| crystal | space group | case | method | result |
|---|---|---|---|---|
| 1T-hafnium diselenide | - | aluminum dopant on a hafnium site (Al_Hf) | r2SCAN+rVV10 with HSE06 band edges | acceptor ionization energy (0/-) 0.01 eV; Ec − ε(0/-) 1.14 eV |
| Sc5Sb4Te | Immm | (010) surface, ending in Sc5Sb4Te over Sc5Sb4Te | r2SCAN+rVV10 | outward relaxation of surface Sc atoms relative to the slab center -0.18 Å; outward relaxation of surface Sb atoms relative to the slab center 0.16 Å; outward relaxation of surface Te atoms relative to the slab center 0.19 Å |
| CaVₓSn₁₋ₓO₃ (x = 0.75) | Pnma | randomly substituted solid solution | r2SCAN+U | ΔH_mix 17.6 meV per atom; symmetric Margules parameter W 0.470 eV per shared site; net magnetic spin moment μ_spin 0.00 μ_B/atom; calculated density 4.63 g/cm3; deviation from Vegard's law, (V − V_Vegard)/V_Vegard 0.4 % |
| TiW | Amm2 | neutral missing titanium atom (V_Ti), 4d position, fractional coordinates 0, 0.23, 0.74, Ti-rich chemical potential | r²SCAN | defect formation energy without geometry optimisation 3.43 eV; Δμ_tot 0.0 μB |